Computed values

crystal	theory	remark	result
2D heterostructure MoTe2/PbBi2Te4	r2SCAN+rVV10 with HSE06 band edges	unreliable, as it has next to no gap; this method failed a lab check: barrier for holes	valence band offset (PbBi2Te4 relative to MoTe2) -0.414 eV
2D heterostructure MoTeSe/W0.75Mo0.25Te2	r2SCAN+rVV10 with HSE06 band edges	this method failed a lab check: barrier for holes	valence band offset (W0.75Mo0.25Te2 relative to MoTeSe) 0.859 eV
2D heterostructure PtSTe/MoSeS	r2SCAN+rVV10 with HSE06 band edges	this method failed a lab check: barrier for holes	valence band offset (MoSeS relative to PtSTe) -1.18 eV
2D heterostructure W0.25Mo0.75Se2/SnSe2	r2SCAN+rVV10 with HSE06 band edges	this method failed a lab check: barrier for holes	valence band offset (SnSe2 relative to W0.25Mo0.75Se2) -0.961 eV